Simulation summary

According to DFT-HSE06, the V_O+H complex in a-InSbO with In:Sb = 5:1 (remark: a learned potential made the glass; not checked against measurements) has a spread (1σ) over sites in the reaction energy per H of H₂ gas filling the vacancy, with charge 0 empty and +1 filled and the Fermi energy at the CBM of 0.34 eV and a spread (1σ) over sites in the reaction energy per H of H₂ gas filling the vacancy, with charge +2 empty and +1 filled and the Fermi energy at the CBM of 0.64 eV.